* model 2 of the a-SiO<sub>2</sub>/a-InGaZnO<sub>4</sub> interface with a nearby O vacancy and added H, 0.5 Å into the amorphous InGaZnO4 from interface 1: DFT (r2SCAN) (remark: one site in one model; includes a wider rearrangement of the stack; a lower structure may be missing; the passivant doesn't stay bonded at the defect; binding against interstitial H probably comes from the glass's unlike sites, not an attraction; not checked against measurements) binding energy relative to interstitial H 5.0 Å into amorphous SiO<sub>2</sub>, bound positive, midgap Fermi level of amorphous InGaZnO<sub>4</sub> 0.68 eV